[r2SCAN + Boltzmann transport with a constant relaxation time] Pb3 Sn1 Zr5 (space group P63/mcm), r2SCAN-relaxed structure (remark: this method missed its lab check on Hall coefficients for a constant mean free path; so anisotropic that a polycrystal's value can lie far from the mean): weak-field ordinary Hall coefficient at 295 K with the magnetic field along the a axis = -2.52 ×10⁻¹⁰ m³/C, ordinary Hall resistivity per unit field ρ_H/B at 295 K for weak B along c (negative for electron-like conduction) = 7.54 ×10⁻¹⁰ m³/C, ordinary Hall coefficient R_0 in the weak-field limit at 295 K, averaged over directions (negative for electron-like carriers) = 0.832 ×10⁻¹⁰ m³/C
[B2GP-PLYP-D3(BJ)//ωB97X-D3(BJ)] gaseous GeH3I, name: iodogermane (remark: not checked against measurements; probably a little low, as the bonds to iodine come out too short): anion VDE = 2.02 eV
[RPBE//r2SCAN+rVV10] Ru(0001) with 4.0 Br per nm² on its terrace, etch step *RuBr + *Br → RuBr2(g) (the Ru is an adatom, and takes Br from the terrace), 1.01 nm² cell (remark: not checked against measurements): reaction energy to the adsorbed products, before desorption = 0.34 eV, reaction energy to the adsorbed product in its most stable configuration found = 0.17 eV
[PBE0-D3(BJ) on r2SCAN+rVV10 geometries] Al2SiO5 glass, reaction Si-O + NH3 → Si-NH2 + H-O of one molecule with one Si-O bond, at a representative 1.61 Å Si–O bond, attacked Si coordinated by 4 O, leaving O by 1 Si and 1 Al, Si–O–Al angle 150° (remark: a learned potential made the glass; the attacked bond doesn't fully break): calculated Γ-point band gap of the product supercell = 6.42 eV
[r2SCAN+rVV10//rev-vdW-DF2] C2H2 adsorbed on Mo/N-terminated β-Mo2N(001) (remark: the same calculation in rev-vdW-DF2 missed its lab check on binding energies): ΔG of adsorption at 200 °C and a pressure of 10 Pa, harmonic adsorbate model = -1.76 eV, ΔG of adsorption at 300 °C and a pressure of 10 Pa, harmonic adsorbate model = -1.51 eV, ΔG of adsorption at 400 °C and a pressure of 10 Pa, harmonic adsorbate model = -1.27 eV
[r2SCAN meta-GGA] diamond cubic silicon, substitutional Al dopant neighboring a substitutional B dopant (Al(Si)–B(Si)), charge -1, C3v symmetry, atom: the defect's B, with 3 Si and 1 Al as neighbours (remark: a nearby empty level may soften the modes too much): largest principal self-force constant with all other atoms frozen = 14.2 eV/Å², second-largest eigenvalue of the single-atom Hessian (all other atoms frozen) = 13.6 eV/Å², smallest eigenvalue of the on-site force-constant matrix with all other atoms held fixed = 8.06 eV/Å²
[r2SCAN + Boltzmann transport with a constant mean free path] Ir1 Si1 Y1 (space group Pnma), r²SCAN geometry, b < a < c setting (remark: not checked against measurements): three-axis average of the transverse orbital MR at a field-mean free path product of 100 T nm = 0.44 %, three-axis average of the transverse orbital MR at a field-mean free path product of 1000 T nm = 24 %, longitudinal orbital MR (three-axis average, field × mean free path = 100 T nm) = 0.22 %, longitudinal orbital MR (three-axis average, field × mean free path = 1000 T nm) = 10 %
[LAK + Boltzmann transport with a constant relaxation time] Be12 Ta1 (space group I4/mmm), r2SCAN-relaxed structure (remark: the same calculation in r2SCAN missed its lab check on Hall coefficients for a constant mean free path): weak-field ordinary Hall coefficient at 295 K with the magnetic field along the a axis = 3.80 ×10⁻¹⁰ m³/C, ordinary Hall resistivity per unit field ρ_H/B at 295 K for weak B along c (negative for electron-like conduction) = 6.67 ×10⁻¹⁰ m³/C, ordinary Hall coefficient R_0 in the weak-field limit at 295 K, averaged over directions (negative for electron-like carriers) = 4.76 ×10⁻¹⁰ m³/C
[HSE06 on r2SCAN+rVV10 geometries] tetragonal P42/nmc ZrO2 with Sc and Ta substituting 12.5% and 12.5% of the cations, respectively, zero pressure, one Zr24Sc4Ta4O64 SQS (remark: not checked against measurements): calculated E_gap (counting any defect levels) = 5.54 eV
[RPBE] θ-tantalum mononitride, C interstitial defect (C(i)), in the lowest-lying minimum on its diffusion path (remark: a rival form or path lies close; a doubtful electronic state; not checked against measurements): P_min, lowest principal value of the elastic dipole tensor P_ij (P > 0 for expansion) = 22.2 eV, middle principal value of the elastic dipole tensor P_ij (positive = expands the crystal) = 22.2 eV, elastic dipole tensor, max. principal value (> 0 for expansion) = 36.3 eV
[r2SCAN + T-matrix and Boltzmann transport] 4H-silicon carbide, Ni atom occupying a C lattice site (Ni(C)), polytype 4H, site C(k), defect charge +2, Ni relaxed off-site (akin to interstitial + adjacent vacancy), defect density 1e20 cm^-3, scattering by free carriers excluded, direction-averaged (remark: this method missed its lab check on dopants that give free carriers; the defect's scattering is probably a little low): suppression of the phonon thermal conductivity at 300 K = 69 %, additional thermal resistivity at 300 K = 5.1 m K/kW
[B2GP-PLYP-D3(BJ)//ωB97X-D3(BJ)] Cl atom elimination from WCl2Br upon gas-phase electron capture to leave the WClBr⁻ anion (remark: not checked against measurements; a ground state's spin is unsure): 0 K thermochemical threshold energy = 2.65 eV
[ωB97M-V without VV10//ωB97X-D3(BJ)] gaseous H2CN, name: methaniminyl radical: magnitude of the dipole moment = 2.51 D
[harmonic transition-state theory on r2SCAN+rVV10//rev-vdW-DF2] breakdown of CHCHCHCCH already adsorbed on Co/Si-terminated CoSi(100) into CHCHCHC* and CH* (remark: the same calculation in rev-vdW-DF2 missed its lab check on barriers; the slab's lower magnetic state isn't used): log10 of the forward rate constant in s⁻¹ at 200 °C = -0.6, log10 of the forward rate constant in s⁻¹ at 300 °C = 1.9, log10 of the forward rate constant in s⁻¹ at 400 °C = 3.7, base-10 logarithm of the per-site reverse rate constant in s⁻¹ at 300 °C and unit coverages = -0.9
[r2SCAN meta-GGA] O vacancy with added 2 F near the interface of orthorhombic Hf0.5Zr0.5O2(100) on amorphous SiO2, d = 0.7 Å from interface 1, in the o-Hf0.5Zr0.5O2 region (remark: one site in one model; not checked against measurements): binding energy (positive if bound) relative to 2 separate atoms of interstitial F 3.5 Å into the orthorhombic Hf0.5Zr0.5O2 (Fermi level at the VBM of orthorhombic Hf0.5Zr0.5O2) = -1.07 eV, binding energy (positive if bound) relative to 2 separate atoms of interstitial F 3.5 Å into the orthorhombic Hf0.5Zr0.5O2 (Fermi level at mid-gap of orthorhombic Hf0.5Zr0.5O2) = 3.00 eV, binding energy (positive if bound) relative to 2 separate atoms of interstitial F 3.5 Å into the orthorhombic Hf0.5Zr0.5O2 (Fermi level at the CBM of orthorhombic Hf0.5Zr0.5O2) = 1.79 eV
[harmonic transition-state theory on rev-vdW-DF2] reaction HCOOH* → CHOH* + O* on Rh(211) precovered with 1.7 hfac per nm², 1.78 nm² cell, hfac: hexafluoroacetylacetonate (remark: this method missed its lab check on clean surfaces' barriers; the search may have missed a lower arrangement of the layer): log10 of the forward rate constant in s⁻¹ at 200 °C = 0.7, log10 of the forward rate constant in s⁻¹ at 300 °C = 2.7, log10 of the forward rate constant in s⁻¹ at 400 °C = 4.1, base-10 logarithm of the per-site reverse rate constant in s⁻¹ at 300 °C and unit coverages = 3.3
[r2SCAN+rVV10] reorganized amorphous Al2O3 surface with F after removal of 1.8 O/nm² and addition of 2 F in place of each, 1.11 nm² surface cell (remark: a rebuilt layer, which a real surface needn't reach; from a provisional projection; one patch of a glass that a learned potential made): arithmetic mean of the F-Al ICOHP over added F atoms bonded to 1 Al = -7.15 eV, mean ICOBI per F–Al bond, added F with 1 Al neighbors = 0.58
[LAK on r2SCAN geometries] indium gallium oxide (amorphous, 1 In per 1 Ga), Ga atom (bonded to 4 O; 3.09 Å from the defect) at an O vacancy holding one H (charge -1; as H on metal; the missing O was bonded to 3 In; nearest metals In at 1.6 Å, In at 2.1 Å, Ga at 3.1 Å, In at 3.5 Å and In at 3.6 Å) (remark: such values missed their lab check; a learned potential made the glass; it may ionize in a larger cell; metals trap two of the electrons, and in HSE06 such forms are almost never as stable as charge +1): ⁷¹Ga QCC (C_Q) = 18.8 MHz
[ωB97M-V//r2SCAN+rVV10] SiCl4 adsorbed on bare rutile GeO2(110), coverage 0.93 per nm², reacted: split into SiCl3 (on O) and Cl (on Ge), 1 Si-Cl bond opened (remark: not checked against measurements; depends on the slab's thickness; other products may be lower): reactive adsorption energy E_ads vs. gas-phase adsorbate (more negative = stronger binding) = -2.11 eV
[transition-state theory on r2SCAN+rVV10] Si52N56H16 model of Si-rich a-SiN:H with 13% hydrogen content, reaction Si-Si + H2O → Si-OH + H-Si of one molecule with one Si-Si bond, local geometry of one site picked for a low-lying saddle point: 2.26 Å bond from the attacked Si (bound to 3 N, 1 Si) to the leaving Si (bound to 3 N, 1 Si, angles to the bond 96°, 109° and 122°) (remark: not checked against measurements; the glass is a bond-switching model; the highest of 2 saddles; no tunnelling or back reaction): log10 of the attempt frequency in s⁻¹ at 900 °C, including the zero-point energy factor = 13.5
[PBEsol on r2SCAN geometries] amorphous Al2O3 sandwiched between TaN(001) electrodes with 4.8 additional O atoms/nm², Al on Ta's site (0.3 Å outside the electrode's outer plane; nearest its centre are Al at 0.0 Å, O at 1.8 Å and N at 1.8 Å) in a stack (remark: atoms' shifts narrowly missed their lab check; one small model of the interface; the stack has a lower, rebuilt form): defect-induced initial-state Ta 4f core-level shift for one atom 2.9 Å from the defect center = 0.08 eV, defect-induced initial-state Al 2p core-level shift for one atom 3.0 Å from the defect center = 0.12 eV, defect-induced initial-state Ta 4f binding-energy shift for one atom 3.1 Å from the defect center (3rd highest value among 3 site types at that distance) = -0.28 eV, initial-state Ta 4f core-level shift (CLS) in binding energy due to the defect for a single atom at 3.1 Å from its centre (2nd highest in value of 3 inequivalent sites there) = 0.04 eV, initial-state Ta 4f BE shift due to the defect for the atom with the highest of 3 distinct values 3.1 Å from its center = 0.26 eV, defect-induced initial-state O 1s core-level shift for one atom 3.1 Å from the defect center = -0.16 eV
[r2SCAN+rVV10] H-covered Al(100) at a coverage of 12.6 H atoms/nm², starting from the clean surface, 1.27 nm² surface cell: average Bader charge on added H atoms coordinated to 2 Al = -0.85 e, d_H-Al (avg.), added H bound to 2 Al = 1.748 Å
[r2SCAN meta-GGA] an extra Mg atom in amorphous MgSiO3, charge +2, mean over cells' lowest sites (remark: a learned potential made the glass): Bader effective charge of Mg, positive for electron loss = 1.77 e, total spin moment M_tot = 0 Bohr magnetons
[r2SCAN-D4//ωB97X-D3(BJ)] Br atom elimination from InHBr2 upon gas-phase electron capture to leave the InHBr⁻ anion (remark: not checked against measurements): 0 K thermochemical threshold energy = 1.24 eV